- Hg6(PF6)Te4F3 [R3], gap: HSE06, wavelength: 589, thickness: 500: an independent-particle absorption spectrum with spin-orbit coupling (r2SCAN, with HSE06's shift) calculated absorption onset relative to the band gap with spin–orbit coupling 0.11 eV, refractive index n at 589 nm (with SOC) 2.12, Δn (589 nm, with SOC) 0.014
- ordered Cs₀.₅Rb₀.₅PbBr₃ [I4̄2m, #121], gap: HSE06, wavelength: 589, thickness: 500: an independent-particle absorption spectrum with spin-orbit coupling (PBE, with HSE06's shift) calculated absorption onset relative to the band gap with spin–orbit coupling 0.05 eV, polarization anisotropy of the absorption onset with spin-orbit coupling 0.07 eV, absorption coefficient at 589 nm with SOC 3.25 per μm, solar cell efficiency limit η_max at 500 nm absorber thickness including spin-orbit interaction 27.8 %, refractive index n at 589 nm (with SOC) 2.43, Δn (589 nm, with SOC) 0.194